Calculated properties

* RuCoNi2Si8 (R-3m): PET-OMat-S (machine-learned potential) bulk modulus 151 GPa
* MoRu (P-6m2), (11-20)-oriented surface, 8.3 Å film: DFT-PBE work function 4.2 eV
* La2PbSnO6 (R-3), indium on the lead site, 1 in 4: PBE+D3(BJ) net spin moment of the cell 0.998 μB, largest spin moment on one atom 0.324 μB
* V2ZnAl (P4/mmm), (110)-oriented surface, 3.7 Å film: DFT-PBE (remark: doubtful) density of states within about 0.2 eV of the Fermi level 0.561 states/eV per atom